Calculations on interstitial O near the interface of amorphous HfO2 on amorphous In3GaZn2O8 (2.8 Å into the amorphous HfO2 from interface 1, bonded to 3 Hf + 1 O at charge +2, bonded to 3 Hf at charge -2, Fermi level at the VBM of amorphous In3GaZn2O8, against O2 molecules) with DFT-HSE06 (remark: one site in one model; includes a wider rearrangement of the stack; the defect moves or rebonds away from this site; not checked against measurements) yield a defect formation energy in charge state -2 of 3.01 eV.

With rev-vdW-DF2, we obtain for Cl-precovered Ru(0001) (5.9 Cl per nm²) with adsorbed RuCl₂(CO)₂ (A = 1.02 nm²) (remark: this method missed its lab check on clean surfaces) a formation energy (reference states: Ru(s), CH₄(g), H₂O(g), HCl(g), H₂(g)) of 2.26 eV and a shift in adsorption energy vs. the clean surface (positive if weaker) of 2.44 eV.

With rev-vdW-DF2, we obtain for SiHCl adspecies on the Si termination of CoSi₂(111) (remark: this method missed its lab check; some starts fell apart, so it may be short-lived) a formation energy E_f with respect to gaseous SiH₄, HCl and H₂ of -1.70 eV.

Calculations on CH₃N(CH)CH₃ adsorbed on the W(110) surface with rev-vdW-DF2 (remark: this method missed its lab check) yield a formation energy E_f with respect to gaseous CH₄, NH₃ and H₂ of 1.51 eV.

Calculations on the CHCHCHCHCH adsorbate on the N/Ti-terminated TiN(100) facet with rev-vdW-DF2 (remark: this method missed its lab check) yield a formation energy referenced to gas-phase CH₄ and H₂ of 7.02 eV.

Calculations on one F atom replacing one O atom in amorphous In-Ga-Zn oxide (In:Ga:Zn atomic ratio 3:2:1) (mean over sites, Fermi level at the conduction band minimum, against ½F₂ and ½O₂) with DFT-r2SCAN (remark: a learned potential made the glass; not checked against measurements) yield a formation energy in charge state +1 of -1.14 eV.

Calculations on star-C4 adsorbed on Ir(111) (star-C4: three bare carbon atoms around a fourth) with rev-vdW-DF2 (remark: this method missed its lab check) yield a formation energy referenced to gas-phase CH₄ and H₂ of 7.18 eV.

With optB88-vdW//rev-vdW-DF2, we obtain for CHCCH₂O adsorbed on the Co(0001) surface (remark: the same calculation in rev-vdW-DF2 missed its lab check) a formation energy E_f with respect to gaseous CH₄, H₂O and H₂ of 3.15 eV.

With RPBE//rev-vdW-DF2, we obtain for I-precovered Rh(111) (4.0 I per nm²) with adsorbed RhCl(PF₃) (A = 1.01 nm²) (remark: the same calculation in rev-vdW-DF2 missed its lab check on clean surfaces) a formation energy (reference states: Rh(s), HCl(g), HF(g), PH₃(g), H₂(g)) of -1.38 eV and a shift in adsorption energy vs. the clean surface (positive if weaker) of 0.46 eV.

Calculations on PH2 adsorbed on Si-terminated hexagonal MoSi2(10-11) with RPBE//rev-vdW-DF2 (remark: the same calculation in rev-vdW-DF2 missed its lab check; the surface itself rearranges) yield a formation energy referenced to gas-phase PH₃ and H₂ of -0.92 eV.

Calculations on CH3N(CH2)CH3 adsorbed on Al/Ni-terminated NiAl(110) with r2SCAN+rVV10//rev-vdW-DF2 (remark: the same calculation in rev-vdW-DF2 missed its lab check) yield a formation energy E_f with respect to gaseous CH₄, NH₃ and H₂ of 2.63 eV.

Calculations on BH adsorbed on the Mo(321) surface with optB88-vdW//rev-vdW-DF2 (remark: the same calculation in rev-vdW-DF2 missed its lab check) yield a formation energy referenced to gas-phase BH₃ and H₂ of -1.91 eV.

Calculations on interstitial H near the a-SiO₂/a-InGaZnO₄ interface (on the a-InGaZnO₄ side, 1.0 Å from interface 1, bonds: 1 O at charge +1, 2 Ga at charge -1, Fermi level at the valence band maximum of a-InGaZnO₄, chemical potential from H₂ molecules) with HISS (remark: one site in one model; not checked against measurements) yield a defect formation energy in charge state +1 of -4.00 eV, a defect formation energy in charge state 0 of 2.57 eV and a defect formation energy in charge state -1 of 4.85 eV.

With DFT-HSE06, we obtain for N occupying the oxygen site in underdense a-InGaZnO₄ (ρ = 4.75 g cm⁻³) (threefold O site in the pristine host with Ga at 1.82 Å and In at 2.06 and 2.11 Å, E_F = E_C, ½N₂ and ½O₂ as references) (remark: a learned potential made the glass; not checked against measurements, and a related check on crystals missed; one site in one model) a formation energy in charge state +1 of 5.73 eV and a formation energy in charge state -1 of 4.39 eV.

Calculations on interstitial O₂ in an amorphous In–Ga–Zn oxide with atomic ratio In:Ga:Zn = 5:1:6 (void-edge site that at charge 0 holds triplet O₂ bound end-on to Zn, O–Zn = 2.27 Å, distal O not bonded to a metal, Fermi energy at the conduction band bottom, O₂ gas as reference) with DD-PBE0 (remark: a learned potential made the glass; not checked against measurements, and a related check on crystals missed; without dispersion; one site in one model) yield a formation energy in charge state 0 of 1.17 eV, a formation energy in charge state -1 of 0.15 eV and a formation energy in charge state -2 of -0.58 eV.

Calculations on O-site Cl in amorphous In-Zn mixed oxide ([In]:[Zn] = 1:1) (O site initially coordinated by four In (2.10, 2.14, 2.17, 2.18 Å), Fermi level at the CBM, chemical potentials from ½Cl₂ and ½O₂) with DFT-HSE06 (remark: a learned potential made the glass; not checked against measurements; one site in one model; includes a lasting rearrangement of the glass) yield a formation energy in charge state -1 of 4.32 eV.

With HISS, we obtain for nitrogen vacancy near the Si₃N₄/Si(111) interface (in a-Si₃N₄ 2.9 Å from interface 2, at a site bound to 3 Si, Fermi energy at the Si valence-band edge, against the isolated N₂ molecule) (remark: one site in one model; includes a wider rearrangement of the stack; not checked against measurements) a defect formation energy in charge state -1 of 3.16 eV.

Calculations on Ta(N(CH₃)₂)4 on the Al termination of Al₃Ta(110) with RPBE//rev-vdW-DF2 (remark: the same calculation in rev-vdW-DF2 missed its lab check) yield a formation energy w.r.t. Ta(s) + CH₄(g) + NH₃(g) + H₂(g) of 9.58 eV.

Calculations on one N atom replacing one O atom in amorphous In-Ga-Zn oxide (In:Ga:Zn atomic ratio 1:3:2) (relative to half a molecule each of N₂ and O₂, electron chemical potential at the CBM, O site with original nearest neighbours Ga at 1.86, 1.89 Å and In at 2.19 Å) with DD-PBE0 (remark: a learned potential made the glass; not checked against measurements, and a related check on crystals missed; a single hole may be bound too weakly; one site in one model) yield a formation energy in charge state 0 of 5.15 eV.

Calculations on O-site F in amorphous In-Ga mixed oxide ([In]:[Ga] = 1:5) (O position with first-shell Ga at 1.85, 1.85, 1.89 Å in the undefected host, E_F at the CB minimum, (1/2)F₂ and (1/2)O₂ as energy references) with DFT-r2SCAN (remark: a learned potential made the glass; not checked against measurements; one site in one model) yield a formation energy in charge state +1 of -0.13 eV.

With optB88-vdW//rev-vdW-DF2, we obtain for CH₂N on a C54 TiSi₂(131) surface terminated by both Si and Ti atoms (indexed with a < b < c) (remark: the same calculation in rev-vdW-DF2 missed its lab check) a formation energy E_f with respect to gaseous CH₄, NH₃ and H₂ of 0.07 eV.

Calculations on cyclo[CH(Si)CHCHCHCH] adsorbed on Si-terminated ZrSi2(021) (axes c < a < b) with optB88-vdW//rev-vdW-DF2 (remark: the same calculation in rev-vdW-DF2 missed its lab check) yield a formation energy E_f with respect to gaseous SiH₄, CH₄ and H₂ of 4.87 eV.

With HSE06 (relaxed in HSE06), we obtain for (N₂)_i in a-InGaO (In:Ga = 2:1) (site: beside a void, form at q = 0: N₂ molecule, metal bonds: none on either N, E_C − E_F = 0 eV, reference: N₂(g)) (remark: a learned potential made the glass; not checked against measurements; without dispersion; one site in one model) a formation energy in charge state 0 of 1.26 eV.

With DFT-HSE06, we obtain for an N vacancy near the interface of Al2O3 on GaN(0001) (1.5 Å into the GaN from interface 1, the Ga face, (0001), of GaN against Al2O3, at a site bonded to 4 Ga, Fermi level at the VBM of GaN, against N2 molecules) (remark: one site in one model; not checked against measurements) a defect formation energy in charge state 0 of 4.01 eV and a defect formation energy in charge state -1 of 6.75 eV.